With PET-OMAD-S (machine-learned potential), we obtain for trigonal Al5InN6 [P31m, #157] an energy of mixing from InN and AlN in the P63mc structure of 17.66 meV/atom.